Crystal  Symmetry  System  Method  Result  lab value
orthorhombic Ni₂GaBi  Pmn2₁  -  PBE  length of lattice vector a 4.044 Å; cell length b 6.227 Å; length of lattice vector c 5.178 Å; crystallographic density D_x 10.09 g cm⁻³; ⟨d_NN⟩ 2.536 Å; minimum distance between any two atoms 2.455 Å  -
cubic BaRh₂  Fd-3m  La_{Ba}, 1 out of 8  r²SCAN  length of lattice vector a 7.846 Å; doped-site bond distance d_avg, averaged over the 16 nearest neighbours 3.217 Å; relative change in mean atomic volume -0.696 %  -
fcc Ni  -  -  PBEsol  length of lattice vector a 3.463 Å; crystallographic density D_x 9.386 g cm⁻³; ⟨d_NN⟩ 2.449 Å; minimum distance between any two atoms 2.449 Å  a = 3.52 Å, density = 8.9 g/cm³ (fibre)
rhombohedral ordered Ge₀.₃₇₅Si₀.₆₂₅  R3m  Ga_{Si} (site 4 of 5), 1 out of 20  PBE  length of lattice vector a 3.949 Å; length of lattice vector c 38.80 Å; doped-site bond distance d_avg, averaged over the 4 nearest neighbours 2.428 Å; relative change in mean atomic volume 0.697 %  -
double perovskite Sr₂CaTeO₆  -  N_{O} (site 3 of 3), dopant: N, 4.17%  PBEsol  length of lattice vector a 5.792 Å; cell length b 5.872 Å; length of lattice vector c 10.05 Å; ⟨d_NN⟩ at the dopant site 1.979 Å; relative change in mean atomic volume 0.591 %  -
monoclinic MnCo₃O₄  C2/m  N_{O} (4-fold site), 1 out of 12  PBEsol  length of lattice vector a 5.666 Å; cell length b 8.490 Å; length of lattice vector c 2.999 Å; doped-site bond distance d_avg, averaged over the 4 nearest neighbours 1.886 Å; relative change in mean atomic volume -4.942 %  -
tetragonal Ca₂Bi  I4/mmm  -  PBE  length of lattice vector a 4.861 Å; length of lattice vector c 17.01 Å; crystallographic density D_x 4.777 g cm⁻³; ⟨d_NN⟩ 3.273 Å; minimum distance between any two atoms 3.229 Å  a = 4.72, c = 16.54 Å (X-ray diffraction)
tetragonal CoNi₃  I4/mmm  -  PBEsol  length of lattice vector a 3.452 Å; length of lattice vector c 6.959 Å  -